Simulation summary

tetragonal NaCuSe (P4/nmm, #129) / r2SCANh / calculated bandgap 1.22 eV